r2SCAN+rVV10 run on an antiparallel bilayer of HfSe2 midway between AbC AcB and AbC BaC stacking, sites lettered from the bottom, anions in capitals, in an applied vertical field D/ε0, positive upward, atoms held fixed (remark: not checked against measurements) finished: E_tot − E_tot(AbC AcB stacking) at displacement field D/ε0 = -2 V/nm = 12.07 meV per unit cell, E_tot − E_tot(AbC AcB stacking) at displacement field D/ε0 = -1 V/nm = 12.52 meV per unit cell, E_tot − E_tot(AbC AcB stacking) at displacement field D/ε0 = -0.4 V/nm = 12.78 meV per unit cell, E_tot − E_tot(AbC AcB stacking) at displacement field D/ε0 = 0 V/nm = 12.94 meV per unit cell, E_tot − E_tot(AbC AcB stacking) at displacement field D/ε0 = 0.4 V/nm = 13.10 meV per unit cell, E_tot − E_tot(AbC AcB stacking) at displacement field D/ε0 = 1 V/nm = 13.33 meV per unit cell